DFT results

r2SCAN+rVV10 gives the band of the bend of OH bonded to Si (the lower in wavenumber of 2 such; 3 modes per cell) at the reacting site after the step In-O-H* + HfCl4 → In-O-HfCl3* + HCl (earlier: InMe3 binds at O-H and loses Me as CH4, then H2O replaces the grafted group's Me with OH, releasing CH4 (twice)) on α-cristobalite SiO2(101) with 4.9 single silanols per nm² (1.6 nm² cell) (remark: such values missed their lab check in r2SCAN+rVV10; the product may have lower forms) a lowest harmonic frequency in the band of 857 cm-1 and an ω_harm (highest mode of the band) of 876 cm-1.